Calculated properties

With rev-vdW-DF2, we obtain for the band of the bend of OH bonded to Si (the higher in wavenumber of 2 such; one mode per cell) at the reacting site after the step O-HfI3* + NH3 → O-HfI2(NH2)* + HI (earlier: HfI4 binds at O-H and loses I as HI) on OH-terminated α-cristobalite SiO2(101) with 4.9 single Si-OH groups per nm² (lateral cell size 1.6 nm²) (remark: not checked against measurements; the product may have lower forms) an integrated IR absorption intensity per cell, polarised along the surface normal of 15 km/mol.